FeZnSn2O6 [R3]; r2SCAN meta-GGA (remark: doubtful: the run may have ended in a false, metastable or unconverged electronic or spin state); density of states within about 0.4 eV of the Fermi level: 0.288 states/eV per atom; spin polarisation near the Fermi level: -94.42 %; largest spin moment on one atom: 3.631 μB
CaPd12Sn3 [P4/mmm], Au substituting for Pd (site 2 of 5), 4.17% Au; optB88-vdW; density of states within about 0.4 eV of the Fermi level: 0.408 states/eV per atom
Y3Au2Al [No. 123], neutral Al-site vacancy, supercell of 24 atoms; r2SCAN meta-GGA; density of states within about 0.4 eV of the Fermi level: 0.637 states/eV per atom
In5GaN4Sb2 [No. 8], As on the N site (site 3 of 4), x_As = 25%; DFT-LDA; density of states within about 0.4 eV of the Fermi level: 0.189 states/eV per atom
CsIn3 [F222], Pb substituting for In (6-fold site), 1 in 18; DFT (PBEsol); density of states within about 0.4 eV of the Fermi level: 0.302 states/eV per atom
La3Te2S [No. 164], P on the Te site, 1 of 8 replaced; DFT (PBEsol); density of states within about 0.4 eV of the Fermi level: 0.592 states/eV per atom
Zr3IrRhAuZn3 [No. 143], neutral Rh-on-Zr antisite, supercell of 27 atoms; AM05; density of states within about 0.4 eV of the Fermi level: 0.587 states/eV per atom
Nb3CN2 [No. 155], Ta on the Nb site (site 1 of 2), 1 of 24 replaced; HSE06 hybrid DFT; density of states within about 0.4 eV of the Fermi level: 0.287 states/eV per atom